crystal; space group; system; functional; remark; result
Ta4Mo3Ir; Pmmm; -; r²SCAN; -; V/N 16.5 A^3/atom
Ta2Mo3S5Se5; Cm; sheet, 1 layer; rVV10; -; DOS near EF (about ±0.2 eV) 0.473 states/eV per atom
chalcopyrite CdSnAs₂; I4̄2d; Mg(Cd), 1-in-8 replacement; r²SCAN; -; "cell length a 6.143 Å; c-axis lattice parameter 11.99 Å; mean dopant–neighbour distance over the 4 closest atoms 2.624 Å; volume change per atom -0.415 %"
Sr₂P; R3̄m; (101̄1)-oriented surface, 11.2 Å thick layer; HSE06; -; calculated band gap Eg 0.00 eV
N₂S₃Cl₂; P2₁; free-standing 2D crystal, layer number N = 1; HSE06+D3; doubtful; E_vac − E_CBM 4.21 eV
Ta₂WS₅Se; Cm; Te(S) (site 3 of 3), 1-in-20 replacement; HSE06+D3(BJ); -; substitutional energy 1.29 eV
Na₂AgTlF₆; R3; neutral V(Tl), 40-site supercell, all Δμ = 0 relative to the elemental phases; PET-OMat-S (machine-learned potential); -; defect formation energy 3.84 eV
AgAl₅; P4/mmm; neutral Hᵢ, 24-atom host supercell, Al-rich regime; TPSS; doubtful: it includes the strain energy of another functional's geometry; defect formation energy 0.65 eV
LiScAuAl; F4̄3m; -; r²SCAN; -; electron effective mass m* 0.80 m_e
Ag₇Cu; P4/mmm; (110)-oriented surface, 8.1 Å thick layer; PBEsol; -; E_vac − EF 4.29 eV
Zn₆S₅Se; C222; neutral Znᵢ, 24-atom simulation cell; DD-RSH-CAM; -; "calculated widest band gap in the vicinity of the Fermi level 2.380 eV; calculated E_gap (HOMO-LUMO) 2.380 eV"
Sr₂SO₅; C2; -; r²SCAN; doubtful: the cell and its end members may not have kept one structure; ΔH_mix relative to SrS₃ (Aea2) and SrO₃ (Aea2) -290.4 meV atom⁻¹
IrPd₈; I4/mmm; (001)-oriented surface, 5.8 Å thick layer; vdW-DF2; -; E_vac − EF 5.55 eV
ZrS; P4/nmm; (100)-oriented surface, 12.5 Å thick layer; HSE03; -; E_vac − EF 3.20 eV
MgCu₂Zn₆; C2/m; -; HSE06; doubtful: it includes the strain energy of another functional's geometry; enthalpy of formation -0.02 eV per atom
PdPbF₆; R3̄m; -; HSE06; -; "calculated widest band gap in the vicinity of the Fermi level 3.210 eV; calculated E_gap (HOMO-LUMO) 3.210 eV"
CaMn₄Ge₆; I4̄2m; (001)-oriented surface, 4.4 Å thick layer; HSE06; -; "DOS near EF (about ±0.2 eV) 0.312 states/eV per atom; spin polarization near the Fermi level -26.30 %; largest local magnetic moment (spin contribution) 3.750 μB"
TaW₃Mo₄; Pmmm; neutral V(Mo) (next to 8 W), 32-site supercell, all Δμ = 0 relative to the elemental phases; r²SCAN+SOC; -; defect formation energy 3.82 eV
SrCuMnTe₃; P2₁/m; -; r²SCAN+rVV10; doubtful: it includes the strain energy of another functional's geometry; enthalpy of formation -0.84 eV per atom
In₃SbS₆; P2₁/m; (010)-oriented surface, 3.8 Å thick layer; HSE06; -; calculated band gap Eg 2.86 eV
Sc₆GeTe₅; C2/m; (010)-oriented surface, 18.3 Å thick layer; LDA; -; DOS near EF (about ±0.2 eV) 0.713 states/eV per atom
SrTi₂Nb₂O₆; P4/mmm; -; HSE06; -; calculated E_gap (HOMO-LUMO) 0.152 eV
Ni₂AuSn₂; P3m1; (112̄0)-oriented surface, 8.5 Å thick layer; SevenNet-0 (machine-learned potential); -; surface energy 0.73 J/m^2
Cu₈GaAl₂; P1̄; (100)-oriented surface, 3.5 Å thick layer; r²SCAN; -; E_vac − EF 4.34 eV